Computed values

| Compound | Symmetry | System | Theory | Remark | Result | experimental value |
|---|---|---|---|---|---|---|
| LiRuO3 | P21/c | - | PBEsol | doubtful | maximum spin magnetic moment on a single atom 0.000 μ_B | - |
| KMoOsO6 | P312 | on the lattice of KCrOsO6 | LDA+U | - | maximum spin magnetic moment on a single atom 1.223 μ_B | - |
| AmO2 | Fm-3m | +2.25% biaxial strain in the (001) plane | LDA+U | - | maximum spin magnetic moment on a single atom 5.670 μ_B; E(ε) − E(0) 12.89 meV per atom; average in-plane stress (σxx + σyy)/2 (tensile > 0) 7.436 GPa | - |
| RhSeSO8 | Cm | at 2 GPa | HSE06+D3(BJ) | - | maximum spin magnetic moment on a single atom 0.552 μ_B | - |
| Mn6ZnSiN2 | P4/mmm | - | HSE06 | - | maximum spin magnetic moment on a single atom 3.567 μ_B | - |
| Sn2NiF6 | P-3 | spins ferromagnetic | LDA+U | - | maximum spin magnetic moment on a single atom 1.791 μ_B | - |
| NiTiO3 | R32 | R32 order with 12% unlike pairs | r2SCAN | - | maximum spin magnetic moment on a single atom 1.641 μ_B; E_rel (reference: R32 ordering, 88% unlike pairs) 81.82 meV per atom | NiTiO3 (trigonal, R-3): ordered moment = 2.2 μB (for Ni, 4.2 K) |
| RbAmO2F2 | R-3m | - | PBEsol | - | maximum spin magnetic moment on a single atom 3.393 μ_B | - |
| MgCdCoAs2O8 | P1 | +1.6% biaxial strain in the (001) plane, other dimensions held | AM05 | - | maximum spin magnetic moment on a single atom 2.591 μ_B | - |
| Ba2MnO3 | P-3m1 | at 16 GPa | PBEsol+SOC | - | maximum spin magnetic moment on a single atom 4.363 μ_B; magnitude of the largest atomic orbital magnetic moment 0.002 μ_B | - |
| TaRuMn2O8 | Imm2 | - | r2SCAN | - | maximum spin magnetic moment on a single atom 3.690 μ_B | - |
| Magnéli phase V9O17 | - | +1.5% biaxial strain in the (001) plane, other dimensions held | HSE06 | doubtful: the cells may differ in a second way, such as a distortion that only some of them made, so their differences needn't come from the stated change | maximum spin magnetic moment on a single atom 1.444 μ_B | - |
| SnVPt2Se8 | P2/m | - | PBEsol+SOC | - | maximum spin magnetic moment on a single atom 1.408 μ_B; magnitude of the largest atomic orbital magnetic moment 0.042 μ_B | - |
| La3FeInS7 | P63 | - | SCAN+rVV10 | not the ground state | maximum spin magnetic moment on a single atom 3.418 μ_B | - |
| PbVO2H | P4/mmm | - | rSCAN | - | maximum spin magnetic moment on a single atom 1.696 μ_B | - |
| MnAl2TiO6 | R3 | - | BLYP+U | not the ground state | maximum spin magnetic moment on a single atom 4.619 μ_B | - |